DFT (PBEsol) predicts that the band of the Si-O stretch of OH bonded to Si (mixed with the motion of the slab's own bonds; bend of OH bonded to Si; the higher in wavenumber of 2 such; 5 modes per cell) at the reacting site after the step O-H* + HfCp2Cl2 → O-Hf(C5H5)2Cl* + HCl on SiO$_{2}$(101) (α-cristobalite, 4.9 single silanols/nm²) (1.6 nm² cell) (remark: not checked against measurements; the product may have lower forms) has an infrared intensity (per cell, field normal to the surface) of 160 km/mol.